| formula | system | functional | Y-N distance to the leaving ligand in the reactant [Å] | total Wiberg-Mayer bond order to the leaving ligand | relaxed force constant of the bond that breaks [N/m] | Bader charge on the leaving ligand in the reactant [e] | electronic dissociation energy to unrelaxed fragments [kJ/mol] |
|---|---|---|---|---|---|---|---|
| gas-phase reaction Y(hmds)3 → Y(hmds)2 + hmds | hmds: bis(trimethylsilyl)amido | PBE0-D3(BJ) | 2.198 | 0.75 | 177 | -0.71 | 528 |
| gas-phase reaction YCp2(NH2) → YCp2 + NH2 | - | PBE0-D3(BJ) | 2.149 | 1.00 | 231 | -0.69 | 420 |